First-principles data

* (112̄0)-oriented Co₄NiAl₃ surface (R3m, No. 160), slab thickness = 5.2 Å: PET-OMat-S (machine-learned potential) E_surf 1.72 J m⁻²